* CaFeO2Cl in C2/m: r2SCAN+U shear modulus μ 29.1 GPa, E-modulus 77.1 GPa, Poisson's ratio 0.32, density ρ 3.33 g/cm^3, hydrostatic bulk modulus 69.3 GPa, universal anisotropy index A^U 1.0
* Y3GeOS in P21/m: r²SCAN shear modulus μ 46.0 GPa, E-modulus 114 GPa, Poisson's ratio 0.24, density ρ 4.76 g/cm^3, hydrostatic bulk modulus 71.2 GPa, universal anisotropy index A^U 0.40
* Cs3Cr2Cl9 in P63/mmc: r2SCAN+U+rVV10 shear modulus μ 9.4 GPa, E-modulus 23.7 GPa, Poisson's ratio 0.26, density ρ 3.47 g/cm^3, hydrostatic bulk modulus 16.2 GPa, universal anisotropy index A^U 0.15
* La6GeP2S3 in C2/m: r2SCAN+rVV10 shear modulus μ 45.2 GPa, E-modulus 114 GPa, Poisson's ratio 0.26, density ρ 5.44 g/cm^3, hydrostatic bulk modulus 77.4 GPa, universal anisotropy index A^U 1.1